Computed values

wurtzite AlN [P63mc], interstitial Ni, charge +1, 1 unpaired electron
functional: DFT-PBEsol
d(Ni–N) for the 2 closest N atoms: 1.93 Å
interatomic distance r(Ni–N) to the 3rd closest N atom: 1.96 Å
distance between Ni and its nearest Al neighbour: 2.24 Å
d(Ni–Al) for the 2nd–3rd nearest Al atoms: 2.32 Å
nickel–aluminum separation for the 4th to 5th closest neighbouring aluminum atoms: 2.32 Å
distance between Ni and its 6th closest Al neighbour: 2.37 Å